Computed values

HSEsol gives a Ba2MgBi2(100) slab [Cmc2_1] (t_film = 7.5 Å) an electron affinity χ of 3.2 eV. PBEsol predicts that a freestanding sheet of HfPtSe2Te2 (remark: doubtful) has an electron affinity χ of 4.6 eV. PBEsol predicts that Br substituting for Te (next to 1 Bi and 5 Sb) in a sheet of BiSb3Se4Te2 (1 in 4) (remark: doubtful) has an electron work function of 4.5 eV. PET-OMat-S (machine-learned potential) predicts that Pt5LiAg2 [Fmmm] has a V/N of 16 Å³/atom. rev-vdW-DF2 predicts that a ZnGaSnSb3(100) slab [Imm2] (t_film = 8.8 Å) has a density of states N(E) averaged over approximately E_F ± 0.2 eV of 0.271 states/eV per atom. BEEF-vdW gives the (110) surface of MoRuAl [I4mm] (4.2 Å film) (remark: doubtful: it includes the strain energy of another functional's geometry) a surface energy γ of 2.5 J/m2. HLE17 gives a BaAgSbSe3(010) slab [P2_1/m] (t_film = 8.5 Å) an electron affinity χ of 4.1 eV. LDA gives CaRuO4 [I4_1/amd] a maximum spin magnetic moment on a single atom of 0.906 μB. HSE03 gives Te incorporated on the S sublattice (Te_S) (next to 1 Sb) in a sheet of SbS2 (1/20 substitution) (remark: doubtful: the cells may differ in a second way, such as a distortion that only some of them made, so their differences needn't come from the stated change) a theoretical largest eigenvalue gap in the neighborhood of the Fermi level of 1.944 eV and a theoretical highest occupied to lowest unoccupied eigenvalue gap of 1.944 eV. HISS predicts that Sb incorporated on the Se sublattice (Sb_Se) in P2Se [P2_1/m] (1/8 substitution) (remark: doubtful: the moment doesn't fit the electron count, so bands are partly filled on this k-mesh) has a theoretical highest occupied to lowest unoccupied eigenvalue gap of 0.000 eV, a net spin magnetic moment per cell of 0.750 μB and a maximum spin magnetic moment on a single atom of 0.243 μB. r²SCAN gives the (110) surface of ScPt2Zn [P4/mmm] (7.0 Å film) an electron work function of 4.4 eV. SevenNet-0 (machine-learned potential) gives a neutral missing Nb atom (V_Nb) in Ca4HfNb3N8 [R-3m] (32-atom simulation cell, with respect to the elemental phases) an energy of formation of 3.9 eV.